| crystal | space group | theory | remark | formation enthalpy [eV per atom] |
|---|---|---|---|---|
| GaAl2As3 | Imm2, orthorhombic | PW91 | doubtful: it includes the strain energy of another functional's geometry | -0.48 |